Simulation summary

compound & space group & system & functional & remark & result & measured \\
\hline
ZrSnPtS6 & P3m1 & - & r²SCAN+D3(BJ) & - & computed direct band gap 1.506 eV & - \\
orthorhombic AlGe & Cmc2₁ & - & DFT (LDA) & - & average volume per atom 21 Å³/atom & - \\
trigonal TeS₂ & P-3m1 & (0001) in-plane biaxial strain of -1.5% & rev-vdW-DF2 & - & computed energy gap 0.4 eV & - \\
hexagonal CrS & P6₃/mmc & - & DFT-PBEsol & not the ground state & density of states N(E) averaged over approximately E_F ± 0.2 eV 0.751 states/eV per atom; spin polarization around the Fermi energy 1.37 %; highest spin magnetic moment among all atomic sites 2.187 μ_B & CrS (monoclinic, C2/c): ordered moment = 3.4 μB (for Cr, neutron diffraction) \\
monoclinic MgAg₂GeSSe₃ & Cm & - & DFT-PBEsol & - & compression modulus 56 GPa & - \\
monoclinic SrN₃Br & P2₁/m & - & vdW-DF-cx & - & ΔE_f -1.2 eV atom⁻¹ & - \\
monoclinic AgSeO₃ & P2₁/m & - & DFT-PBEsol & - & elastic-constant Debye temperature T_D 341.3 K & - \\
Cd2GeS4 & I-4 & - & SCAN & - & computed direct band gap 2.151 eV & - \\
monoclinic CdHgZnSe₃ & Cc & - & TASK & - & computed energy gap 1.3 eV & - \\
trigonal SnPtS₂Te₂ & P3m1 & - & HSE06+D3(BJ) & without LO-TO splitting & ω_max(Γ) 309 cm-1 & - \\
orthorhombic ScIn₂N₃ & Cmc2₁ & in the ScGa₂N₃ lattice & mBJ & - & computed energy gap 2.4 eV & - \\
tetragonal AgCuCdSiTe₄ & I-4 & (110) in-plane biaxial strain of -1% & DFT (r2SCAN) & - & computed energy gap 0.6 eV & - \\